With r2SCAN, we obtain for Sb substituting for Co in CoB2O4 (C2/c) (25% Sb) (remark: not the ground state; doubtful) a calculated widest gap in the density of states around E_F of 1.142 eV.
With rigid-ion Morse (force field), we obtain for SrSiO3 (R-3m) a C44 of 47.52 GPa, a maximum phonon frequency at Γ (simulation cell) of 947.8 cm^-1, an isotropic Poisson ratio (VRH) of 0.298, a longitudinal wave speed c_L in a polycrystal of 7.135 km s⁻¹, a v_t (polycrystal) of 3.828 km s⁻¹ and a Debye temperature from elastic wave velocities of 566.0 K.
With PBEsol, we obtain for a (001) film of Mo (about 8 Å thick, with Fe for the outermost Mo) a work function of 4.50 eV.
Calculations on a neutral Mn-site vacancy in MnPt₇ (I4/mmm, No. 139) (cell size N_atoms = 32) with HSE06 (remark: doubtful) yield a net spin magnetic moment per cell of 15.55 Bohr magnetons.
Calculations on Pt2Al (Pnma) with EAM (force field) (remark: doubtful: it relaxed to a cell whose proportions differ from the given one's by over 8%) yield a cell volume per atom of 15.0 A^3/atom.
Calculations on BaPdO₃(100) (C2/m, No. 12) (t_film = 9.7 Å) with PBEsol yield a valence band maximum below the vacuum level of 3.82 eV.
With LDA, we obtain for HfGeN₂O (Cc, No. 9) a hole eff. mass (directional harmonic avg.) of 2.708 m₀.
With r2SCAN, we obtain for Pt₄Ti₃PdSi₂Ge₂ (I4mm, No. 107) a formation enthalpy of -0.70 eV atom⁻¹.
Calculations on the (110) surface of BaY2Ag3 (P4/mmm) (7.9 Å film) with r2SCAN yield a γ_surf of 0.83 J/m².
Calculations on W substituting for Nb in Nb3Rh (Pm-3n) (1 in 24) with r2SCAN yield a unit-cell edge length a of 5.141 Å, an average distance from the dopant site to its 14 nearest neighbors of 2.970 Å and a relative change in volume per atom of -0.466 %.
Calculations on Mg substituting for Zn (site 2 of 3) in La2Zn4Al3Si (C222) (1 in 12) with r2SCAN yield a unit-cell edge length a of 6.102 Å, a b lattice parameter of 6.136 Å, a unit-cell parameter c of 10.62 Å, an average distance from the dopant site to its 4 nearest neighbors of 2.684 Å and a relative change in volume per atom of 1.553 %.
Calculations on Pt substituting for Ca in rock-salt CaO (Fm-3m) (1 in 16) with WC yield a calculated E_LUMO − E_HOMO of 0.643 eV.
Calculations on ordered IrIn₀.₅Ga₀.₅(110) (P4/mmm, No. 123) (t_film = 10.5 Å) with HSE12s+SOC (remark: doubtful: it includes the strain energy of another functional's geometry) yield a γ_surf of 1.78 J/m².
With MACE-MPA-0 (machine-learned potential), we obtain for BaMgS₂O₈ (R-3, No. 148) a G_VRH of 32.98 GPa, an E_VRH of 81.37 GPa, a C11 of 112.0 GPa, a C12 of 28.49 GPa, a C13 of 31.36 GPa and a C33 of 65.21 GPa.
Calculations on Sr5CaO6 (C2/m) with r²SCAN+D3(BJ) yield a calculated widest gap in the density of states around E_F of 3.827 eV and a calculated E_LUMO − E_HOMO of 3.827 eV.
Calculations on L12 CoPt₃ with SCAN+rVV10 (remark: doubtful: it includes the strain energy of another functional's geometry) yield a formation enthalpy of -0.12 eV atom⁻¹.